Task: estimate the ωB97X-D3(BJ) result for gaseous ReO3Br⁺ (doublet, cation of: bromotrioxorhenium).
Answer: zero-point vibrational energy 0.268 eV, smallest harmonic wavenumber 147 cm^-1 and highest ν$_{harm}$ 1121 cm^-1

Task: estimate the ωB97X-D3(BJ) result for the product-side complex on the gas-phase ligand-exchange pathway from SiH$_{2}$Cl$_{2}$ + Al(CH$_{3}$)$_{3}$ to SiHCl$_{2}$CH$_{3}$ + AlH(CH$_{3}$)$_{2}$ (in the singlet electronic state).
Answer: r(Si–H) of the scissile bond 2.82 angstrom, silicon-hydrogen bond order from Mayer analysis for the bond that the reaction breaks 0.06, r(Al–C) of the scissile bond 3.79 angstrom, aluminum-carbon bond order from Mayer analysis for the bond that the reaction breaks 0.00, Si-C internuclear distance for the bond formed in going from reactants to products 1.84 angstrom and MBO(Si–C) for the bond formed during the reaction 1.17

Q: What does rev-vdW-DF2//r²SCAN+rVV10 give for the reaction Ni(CO)4 → Ni(CO)3* + CO* (dissociative adsorption) on bare Ir(111) surface (lateral cell area of 1.02 nm²) (remark: not checked against measurements)?
A: The precursor-state adsorption energy before reaction (negative = bound) is -3.39 eV and the overall reaction energy, from the separated reactants to the product is -3.86 eV.

Q: What does PBE0-D3(BJ)//ωB97X-D3(BJ) give for the precursor complex in the gas-phase ligand metathesis of Al(CH$_{3}$)$_{2}$Cl with AlH(CH$_{3}$)$_{2}$ giving AlH(CH$_{3}$)Cl and Al(CH$_{3}$)$_{3}$ (in the singlet electronic state) (remark: not checked against measurements)?
A: The H − H(separated reactants) at 298 K is -143.3 kJ mol⁻¹.

Task: estimate the r2SCAN result for an O atom (of a hydroxyl; neighbours Ga at 2.02 Å (which has 5 O), Zn at 2.02 Å (5 O), Ga at 2.08 Å (5 O); H at 0.970 Å; 0.97 Å from the defect) at interstitial H (charge +1; as a hydroxyl; nearest metals Ga at 2.4 Å, Ga at 2.7 Å, Zn at 2.7 Å, Ga at 2.8 Å and Ga at 3.2 Å) in amorphous InGaZnO$_{4}$ (remark: not checked against measurements; a learned potential made the glass; includes a lasting rearrangement of the glass; without the cell's charged background, about 0.2 eV higher per unit of positive charge; with the core hole its sign may differ).
Answer: initial-state ΔBE(O 1s) vs. the O mean in the defect-free film 1.11 eV and initial-state O 1s core-level shift (CLS) from the same atom's binding energy in the pristine structure 1.43 eV

Task: estimate the r²SCAN+rVV10 result for SiMe3(NH2) adsorbed on bare Cu(111) (coverage 1.14 per nm², intact).
Answer: shortest N-Cu bond length between adsorbate and surface 2.12 angstrom, largest change in silicon-nitrogen bond length on adsorption 0.063 angstrom, largest change in silicon-carbon bond length on adsorption -0.019 angstrom and largest change in nitrogen-hydrogen bond length on adsorption 0.012 angstrom

Q: What does PBE0-D3(BJ)/SMD//B3LYP-D4 give for the aq. reaction producing SiH$_{3}$(NH$_{2}$) + Si(OH)(NH$_{2}$)(NHSiH$_{3}$)$_{2}$ from NH$_{3}$ + Si(OH)(NHSiH$_{3}$)$_{3}$ (1 M undissociated species in pure water, implicit solvent only) (remark: checked against only a few measurements)?
A: The ΔG at 25 °C is 13.5 kJ mol⁻¹.

Q: What does rev-vdW-DF2 give for the Mo_Ti defect 2.2 Å below the Ti(0001) surface (remark: magnetic, but relaxed without spin)?
A: The height of Mo relative to the top atomic plane of the clean surface is -2.33 angstrom, the Mo displacement from the ideal lattice site is 0.31 angstrom, the Mo–Ti nearest-neighbour distance is 2.58 angstrom, the Bader charge on Mo is -1.78 e and the maximum host-atom displacement is 0.33 angstrom.